First-principles data

NaZn3GaO5 (P1) / DFT-r2SCAN / formation enthalpy -1.76 eV per atom
Li2Ba3Au4 (I4/mmm) / DFT-r2SCAN / atomic volume 27.2 Å^3/atom
Tl9SbTe3S3 (P1) / DFT-r2SCAN / optical permittivity ε_opt 13.68
CuAu3S2 (R-3m) / r2SCAN+rVV10 / largest principal effective mass of holes 1.85 mₑ / splitting between the top two valence bands at the VBM 0.08 eV / minimum energy separation to the next conduction band for states near the CBM 0.00 eV / minimum energy spacing between the highest and second-highest valence bands near the band edge 0.00 eV
Cs2Zn10P3Br13 (Pc) / r2SCAN+rVV10 / atomic volume 28.4 Å^3/atom
Na2MgNiAs2 (P4/nmm) / DFT-r2SCAN / formation enthalpy -0.59 eV per atom
PbLaLuS4 (Pnma) / r2SCAN, of the electrons alone, at long wavelengths / refractive index 2.699 / optical birefringence 0.072
MgCd2MoO6 (R3) / DFT-HSE06 / calculated direct band gap 3.39 eV
Hg3SnF6 (R-3) / DFT-r2SCAN / density ρ 7.75 g/cm3 / E_compound − E_competing phases 25 meV atom⁻¹ / cohesive energy (E_coh) 2.91 eV per atom
Th2Tl (I4/mcm) / DFT-r2SCAN / Allen-Dynes logarithmic average frequency ωln calculated with the r2SCAN functional 7.1 meV / defect-free London length λL with the r2SCAN functional 70 nm / clean-limit coherence length (r2SCAN) 1416 nm / λ⟨ω²⟩ 29 meV²
Sr2AgPI2 (P63/mmc) / an independent-particle absorption spectrum (r2SCAN+rVV10, shifted to HSE06's gap) / optical birefringence at 589 nm 0.315 / RI at 589 nm 2.57 / calculated absorption onset offset E_onset − Eg 0.00 eV
KPt2 (Pmma) / DFT-PBEsol / atomic volume 22.9 Å^3/atom
TiPd5 (Cmmm) / r2SCAN, from the optical spectrum / Drude plasma energy ħω_p 4.20 eV
ordered Hg0.25Zn0.75O (P21) / r2SCAN+rVV10 / formation enthalpy -1.31 eV per atom
Sc3AsS2 (Immm) / DFT-r2SCAN / density ρ 4.06 g/cm3 / E_compound − E_competing phases 6 meV atom⁻¹ / total density of states (TDOS) at EF 0.48 per eV per atom
Li3In (Fm-3m) / DFT-PBEsol / ω_log 12.2 meV / clean-limit London penetration depth 37 nm / superconducting coherence length in the clean limit 760 nm / relative spread of the superconducting gap Δk across the Fermi surface 26 % / λ⟨ω²⟩ 252 meV²